DFT results

crystal; symmetry; case; theory; remark; result
InGaSb2; P3m1; (11-20) surface, 6.7 Å film; DFT (PBEsol); -; "average nearest-neighbor distance 2.687 angstrom; slab thickness between the outermost nuclei 5.114 angstrom; minimum interatomic distance 2.621 angstrom"
NaH; I4/mmm; neutral H interstitial, under +1% of biaxial strain in the (001) plane, 32-atom cell, H-rich; DFT (PBEsol); doubtful: it includes the strain energy of another functional's geometry; defect formation enthalpy ΔH_f 1.70 eV
In₂AlPAs₂; Cm; neutral As_In defect, 30-atom supercell, referenced to the pure elements; r2SCAN meta-GGA; doubtful; defect formation enthalpy ΔH_f 2.06 eV
Ga₄TeSe₃; P3m1; -; PBE+D3; doubtful: it includes the strain energy of another functional's geometry; E_f -0.54 eV/atom